1. Ge2Y2Te5 in P-3m1: rVV10 calculated density 5.508 g/cm^3, average distance from each atom to its closest neighbor 3.032 Å, a-axis lattice constant 4.364 Å, c 17.56 Å, Y-site bond length averaged over the 6 nearest neighbours 3.122 Å
2. ScSb2FeO6 in R3m: DFT (PBEsol) calculated density 5.305 g/cm^3, average distance from each atom to its closest neighbor 1.977 Å, a-axis lattice constant 5.720 Å, c 14.59 Å, Sb-site bond length averaged over the 6 nearest neighbours 2.528 Å
3. Sn$_2$Ge$_5$Pb in P3m1: DFT (PBEsol) calculated density 6.042 g/cm^3, average distance from each atom to its closest neighbor 2.538 Å, a-axis lattice constant 4.268 Å, c 14.07 Å, Pb-site bond length averaged over the 4 nearest neighbours 2.728 Å
4. ZrHf3O8 in I-42d: DFT (PBE) calculated density 7.260 g/cm^3, average distance from each atom to its closest neighbor 2.076 Å, a-axis lattice constant 5.692 Å, c 21.31 Å
5. Y$_2$ZnO$_4$ in R3m: DFT (PBE) calculated density 4.939 g/cm^3, average distance from each atom to its closest neighbor 2.120 Å, a-axis lattice constant 3.658 Å, c 26.74 Å, average first-shell bond length around the Y site 2.264 Å
6. SrCaTi$_2$O$_6$ in P4/mmm: DFT (r2SCAN) calculated density 4.542 g/cm^3, average distance from each atom to its closest neighbor 2.092 Å, a-axis lattice constant 3.880 Å, c 7.757 Å, Ti-site bond length averaged over the 6 nearest neighbours 1.940 Å
7. NiAg in P$\bar{6}$m2: DFT (PBE) calculated density 9.613 g/cm^3, average distance from each atom to its closest neighbor 2.727 Å, a-axis lattice constant 2.733 Å, c 4.448 Å, Ni-site bond length averaged over the 12 nearest neighbours 2.730 Å
8. HfW2N3 in P-3m1: DFT (PBE) calculated density 15.17 g/cm^3, average distance from each atom to its closest neighbor 2.184 Å, a-axis lattice constant 3.079 Å, c 7.842 Å, W-site bond length averaged over the 6 nearest neighbours 2.210 Å
9. NiPtCu in P3m1: DFT (PBEsol) calculated density 14.01 g/cm^3, average distance from each atom to its closest neighbor 2.514 Å, a-axis lattice constant 2.640 Å, c 6.233 Å, Ni-site bond length averaged over the 12 nearest neighbours 2.589 Å
10. In$_2$O$_3$ in P$\bar{4}$m2: DFT (r2SCAN) calculated density 6.555 g/cm^3, average distance from each atom to its closest neighbor 2.192 Å, a-axis lattice constant 3.674 Å, c 5.210 Å, min. NN distance for In 2.148 Å [experimental value: In2O3 (Ia-3): density = 7.12 g/cm³ (bulk)]
11. HfAuGe in I4/mmm: DFT (PBEsol) calculated density 13.98 g/cm^3, average distance from each atom to its closest neighbor 2.683 Å, a-axis lattice constant 3.894 Å, c 14.04 Å, Au-site bond length averaged over the 12 nearest neighbours 2.872 Å
12. La$_3$TiSc$_2$O$_9$ in Cmmm: DFT (r2SCAN) calculated density 5.911 g/cm^3, average distance from each atom to its closest neighbor 2.115 Å, a-axis lattice constant 5.725 Å, b 17.19 Å, c 3.987 Å, Sc-site bond length averaged over the 6 nearest neighbours 2.048 Å
13. MoSSe in P$\bar{3}$m1: PBE+D3(BJ) calculated density 6.200 g/cm^3, average distance from each atom to its closest neighbor 2.444 Å
14. hexagonal WV2ReS8 in P-6m2, no. 187: PBE+D3(BJ) calculated density 6.056 g/cm^3, average distance from each atom to its closest neighbor 2.369 Å, a-axis lattice constant 3.150 Å, c 23.25 Å, V-site bond length averaged over the 6 nearest neighbours 2.342 Å
15. Ba2MgCl4I2 in I4/mmm: DFT (PBEsol) calculated density 3.554 g/cm^3, average distance from each atom to its closest neighbor 2.669 Å, a-axis lattice constant 7.935 Å, c 10.31 Å, Mg-site bond length averaged over the 4 nearest neighbours 2.401 Å
16. HfV4Si3 in I4/mcm: DFT (r2SCAN) calculated density 6.952 g/cm^3, average distance from each atom to its closest neighbor 2.464 Å, a-axis lattice constant 9.597 Å, c 4.840 Å, Hf-site bond length averaged over the 6 nearest neighbours 2.593 Å
17. MnPd$_3$B$_2$C$_2$ in P$\bar{6}$m2: DFT (LDA) calculated density 8.779 g/cm^3, average distance from each atom to its closest neighbor 1.919 Å, a-axis lattice constant 3.324 Å, c 8.300 Å, Pd-site bond length averaged over the 6 nearest neighbours 2.241 Å
18. Co$_7$GeSi in P3m1: DFT (PBE) calculated density 8.500 g/cm^3, average distance from each atom to its closest neighbor 2.371 Å, a-axis lattice constant 3.971 Å, c 7.343 Å, average first-shell bond length around the Co site 2.545 Å
19. wurtzite CuCl in P6$_3$mc: PBE+D3(BJ) calculated density 4.285 g/cm^3, average distance from each atom to its closest neighbor 2.295 Å, a-axis lattice constant 3.753 Å, c 6.289 Å, min. NN distance for Cu 2.295 Å [experimental value: a = 3.91, c = 6.42 Å (high-temperature form, above 412 C); CuCl (zincblende, F-43m): density = 4.136 g/cm³]
20. ordered ZrS$_{0.5}$Se$_{1.5}$ in P3m1: PBE+D3(BJ) calculated density 5.277 g/cm^3, average distance from each atom to its closest neighbor 2.659 Å, a-axis lattice constant 3.633 Å, c 24.86 Å, Zr-site bond length averaged over the 6 nearest neighbours 2.672 Å
21. ordered Sn$_{0.5}$Ge$_{0.5}$ in P6$_3$/mmc: DFT (PBE) calculated density 6.348 g/cm^3, average distance from each atom to its closest neighbor 2.925 Å, a-axis lattice constant 4.105 Å, c 6.858 Å, min. NN distance for Sn 2.925 Å
22. KFeF$_3$ in Pm$\bar{3}$m: DFT (PBEsol) (remark: not the ground state) calculated density 3.699 g/cm^3, average distance from each atom to its closest neighbor 2.212 Å, a-axis lattice constant 4.086 Å, Fe-site bond length averaged over the 6 nearest neighbours 2.043 Å [experimental value: a = 4.121 Å (cubic perovskite)]
23. Mg2PCl in P3m1: DFT (PBE) calculated density 2.169 g/cm^3, average distance from each atom to its closest neighbor 2.514 Å, a-axis lattice constant 3.951 Å, c 6.514 Å, Cl-site bond length averaged over the 4 nearest neighbours 2.742 Å
24. Sn$_3$Pb$_3$Si$_2$ in Pmm2: DFT (PBEsol) calculated density 6.526 g/cm^3, average distance from each atom to its closest neighbor 2.738 Å, a-axis lattice constant 4.412 Å, b 4.507 Å, c 13.23 Å, Pb-site bond length averaged over the 4 nearest neighbours 2.898 Å